With r2SCAN+rVV10 with independent particles and HSE06's gap, at long wavelengths, we obtain for hexagonal NaNbTe2 (P6_3/mmc, #194) (gap: HSE06, wavelength: 1064, thickness: 500) a n(0) (IPA) of 3.66 and a zero-frequency birefringence at the independent-particle level of 0.859.